HfTa2Pt2S10 (space group No. 12), under 4.5 GPa
functional: rev-vdW-DF2
cell volume per atom: 18.2 Å3/atom

Ca2LaInS4 (space group No. 74), Imma ordering, 46% unlike pairs
functional: PET-OMat-S+D3(BJ) (machine-learned potential)
E_form: -1.86 eV/atom

Cd2Al2Se3Te2 (space group No. 164), biaxial ε∥ = -3%, (0001) plane
functional: HSE06+D3
calculated min. direct gap: 1.772 eV
E(ε) − E(0): 16.71 meV per atom
average in-plane stress (tensile positive): -3.288 GPa

MgIr2O6 (space group No. 136)
functional: MACE-MPA-0 (machine-learned potential)
elastic constant C44: 76.90 GPa
Poisson's ratio (Voigt–Reuss–Hill average): 0.342

C10H2CuF12O4 (space group P-1), at 3 GPa
functional: DD-r2SCANH
magnetic moment per atom: 0.03 μB per atom

MnNb2O6 (space group No. 136)
functional: HSE06
magnetic moment per atom: 0.56 μB per atom

C10H8BrN3O2 (space group No. 11)
functional: rVV10
calculated min. direct gap: 2.190 eV

Cs2BaClI3 (space group Immm)
functional: GGA-PBEsol
effective mass of electrons: 0.37 mₑ

C10F8 (space group P21/c)
functional: HSE03+SOC
calculated min. direct gap: 3.841 eV

PtPd8 (space group No. 139)
functional: PET-OMAD-S (machine-learned potential)
wavenumber of the lowest-lying optical phonon at the Brillouin zone centre (negative if imaginary): 116.2 cm⁻¹

MoPdS4 (space group No. 14)
functional: SevenNet-0 (machine-learned potential)
E_form: -0.32 eV/atom

Ag5PdAl (space group No. 1), under 8 GPa
functional: r²SCAN
longest Pd bond length in the first coordination shell: 2.934 Å
volume change: -5.708 %

FeNi2B (space group No. 62)
functional: r²SCAN
electronic DOS in a window of about ±0.4 eV centered on the Fermi energy: 0.592 states/eV per atom
spin polarisation of the electronic states near the Fermi level: -43.36 %
maximum local spin moment: 2.774 μB

TiRu2Ni3Al4 (space group No. 99)
functional: r²SCAN
cell volume per atom: 12.7 Å3/atom

Au2AgSb (space group P4/mmm)
functional: PBEsol+D3(BJ)
mean magnitude of the group velocity on the Fermi surface: 9.424 10⁵ m/s

CuV3O8 (space group C2/m), +1% biaxial strain in the (010) plane
functional: HSE06
remark: doubtful: the result may have an error that comes from the set-up or the analysis
magnetic moment per atom: 0.00 μB per atom